Calculated properties

tetragonal Cu2ZnGeS4(001)/rhombohedral BaSnF6(10-10) heterojunction by r2SCAN+rVV10 with HSE06 band edges => barrier height for holes going from Cu<sub>2</sub>ZnGeS<sub>4</sub> to BaSnF<sub>6</sub> 6.10 eV, barrier height for electrons going from BaSnF<sub>6</sub> to Cu<sub>2</sub>ZnGeS<sub>4</sub> 0.01 eV